DFT results

- hexagonal ZnSrSi (P6_3/mmc, No. 194): HSE12s (remark: without LO-TO splitting) ω_max(Γ) 294 cm-1
- tetragonal Ag5Hf (P4/mmm, No. 123), biaxially strained by -1% in the (001) plane: DFT (PBEsol) minimum optical phonon frequency ω_min at the Γ point (imaginary modes negative) 56.53 cm-1
- monoclinic AlPSeS2 (C2/m, No. 12): r2SCAN+D3(BJ) avg. distance from Se to its 2 NNs 2.407 Å, avg. distance from S to its 2 NNs 2.254 Å
- tetragonal Sn2CdPbSb4 (I-4, No. 82): DFT (PBEsol) minimum optical phonon frequency ω_min at the Γ point (imaginary modes negative) 16.41 cm-1
- TiIrCu2 (P4/nmm): DFT (PBEsol) volume 13 A^3/atom
- orthorhombic PbSnSi2O8 (Cmmm, No. 65): PET-OMAD-S (machine-learned potential) incompressibility 218 GPa
- trigonal Ga3InP3Sb (P3m1, No. 156): AM05 incompressibility 65 GPa
- V3Ru2Ir (C2/m): PET-OMat-S (machine-learned potential) (remark: without LO-TO splitting) ω_max(Γ) 236 cm-1
- SrInSnH (P3m1): PET-OMat-S (machine-learned potential) volume 25 A^3/atom
- monoclinic Sc2SiGeO7 (Cm, No. 8), biaxially strained by -2.25% in the (001) plane: DFT (PBEsol) (remark: without LO-TO splitting) ω_max(Γ) 1080 cm-1
- Ca2CoO3 (P-3m1): hybrid DFT (HSE06) isotropic shear modulus μ (Hill approximation) 61.57 GPa, Hill-averaged Young's modulus 160.3 GPa, c11 212.4 GPa, c12 118.9 GPa, c13 78.70 GPa, c33 233.9 GPa
- trigonal Ga2AgAu2Y (P-3m1, No. 164): DFT (PBEsol) near-Fermi-level density of states (DOS, window half-width ≈ 0.2 eV) 0.442 states/eV per atom, isotropic shear modulus μ (Hill approximation) 34.37 GPa, Hill-averaged Young's modulus 93.05 GPa, c11 187.0 GPa, c12 101.0 GPa, c13 80.36 GPa